Calculated properties

Within DFT (r2SCAN), Zr6FeSi2 (space group P-62m) is found to have an energy of formation of -0.48 eV/atom.
Within DFT (r2SCAN), Sc4ZnS2 (space group Cmcm) is found to have an energy of formation of -1.34 eV/atom.
Within r²SCAN+rVV10, Cs4OCl2 (space group C2/m) is found to have an energy of formation of -1.83 eV/atom.
WMo3B4 (space group Amm2) was studied in DFT (r2SCAN), where its energy of formation equals -0.48 eV/atom.